PBEsol gives a supported Ag_2 cluster on bare θ-TaN(0001), Ta-terminated (minimum-energy surface-parallel geometry) a closest Ag···Ag contact within the cluster of 2.92 Å, a shortest adsorbate–Ta(surface) distance of 2.76 Å, a Bader net charge on the supported cluster (positive = electron-deficient) of -0.74 e, a μ_spin(cluster), Hirshfeld of 0.0 Bohr magnetons and an adhesion energy relative to the free cluster frozen in its supported geometry (positive = bound) of 5.22 eV.